First-principles data

## strontium lead tin oxide (Sr2PbSnO6) (No. 14)
r2SCAN results
hole conductivity effective mass (directional harmonic mean): 2.180 m_e

## ordered BaCu2Te0.75Se1.25 (No. 6)
PBEsol results
hole conductivity effective mass (directional harmonic mean): 0.265 m_e
ΔE_mix vs. Pnma BaCu2Te2 and Pnma BaCu2Se2: 19.52 meV/atom

## BaSr3O8 (Pmm2)
PBEsol results
hole conductivity effective mass (directional harmonic mean): 2.176 m_e
median optical excitation energy: 9.347 eV

## BeGe2MgP3Sb (No. 1)
HSE06 results
hole conductivity effective mass (directional harmonic mean): 0.271 m_e
ΔE_mix vs. C2 Be2Ge2P3Sb and C2 Mg2Ge2P3Sb: 41.73 meV/atom

## sodium lithium hafnium oxide (Na2Li2HfO4) (No. 12)
vdW-DF2 results
remark: doubtful
hole conductivity effective mass (directional harmonic mean): 1.411 m_e

## cesium strontium manganese bromide (Cs2SrMnBr6) (No. 164)
r2SCAN results
remark: doubtful
hole conductivity effective mass (directional harmonic mean): 2.542 m_e

## ordered Mg0.2Cd0.8Se0.4Te0.6 (No. 160)
PBEsol results
hole conductivity effective mass (directional harmonic mean): 0.193 m_e
shear modulus (VRH average): 13.81 GPa
Hill-averaged Young's modulus: 37.46 GPa
c11: 66.13 GPa
c12: 33.81 GPa

## sodium manganese hydride (Na2MnH6) (No. 225)
vdW-DF-cx+SOC results
remark: doubtful
hole conductivity effective mass (directional harmonic mean): 1.031 m_e

## BrCl2Tl (No. 8)
HISS+SOC results
remark: doubtful
hole conductivity effective mass (directional harmonic mean): 1.680 m_e

## Al2As5Ga2In3P2 (No. 8)
r2SCAN+D3(BJ)-ATM results
hole conductivity effective mass (directional harmonic mean): 0.191 m_e
ΔE_mix vs. Cm In3Al4P2As5 and Cm In3Ga4P2As5: -0.170 meV/atom

## AgAlSe4Si (No. 82)
TASK results
hole conductivity effective mass (directional harmonic mean): 0.981 m_e

## yttrium scandium nitride (YScN2) (No. 141)
r2SCAN+D3(BJ)-ATM results
hole conductivity effective mass (directional harmonic mean): 0.376 m_e